| crystal | symmetry | system | theory | remark | highest phonon wavenumber at q = 0 (without LO–TO splitting) [cm-1] |
|---|---|---|---|---|---|
| Al7AuLa2 | P4mm, No. 99 | - | PET-OMAD-S (machine-learned potential) | without LO-TO splitting | 383 |
| AlMoNiRu | F-43m, No. 216 | - | r²SCAN | without LO-TO splitting | 312 |
| ZrV2C2 | Immm | - | r²SCAN | without LO-TO splitting | 679 |
| hcp Ru | - | uniaxial strain ε = -1.5% along [0001] | N12 | without LO-TO splitting | 277 |
| AgAsCl6Na | C2, No. 5 | - | r²SCAN | without LO-TO splitting | 299 |
| IrScSn | F-43m, No. 216 | - | HSE06 | without LO-TO splitting | 224 |
| MgNb2Ni3 | P4/mmm, No. 123 | -0.8% (001) biaxial strain | HSE06 | without LO-TO splitting | 286 |
| Nb2WMo | Cmm2 | - | PBEsol | without LO-TO splitting | 239 |
| Fe7Pd | Im-3m, No. 229 | - | SevenNet-0 (machine-learned potential) | without LO-TO splitting | 333 |
| GaNbO4 | I-4, No. 82 | - | PET-MAD-S 1.6 (machine-learned potential) | without LO-TO splitting | 998 |
| Al2GaV3Zn6 | C2/m, No. 12 | at p = 6 GPa | PBEsol | without LO-TO splitting | 379 |
| Ge3PbSi | Imm2, No. 44 | keeping the SnGe3Si lattice | PBEsol | without LO-TO splitting | 443 |
| TaMo3C2N2 | P3m1 | - | PET-OMAD-S (machine-learned potential) | without LO-TO splitting | 691 |
| HITeTi | R3m, No. 160 | keeping the TiSeHI lattice | HSE06+D3 | without LO-TO splitting | 967 |
| BaMg2Au2 | I4/mmm | - | LDA | without LO-TO splitting | 272 |
| CaHgNi4 | F-43m, No. 216 | - | PBEsol | without LO-TO splitting | 296 |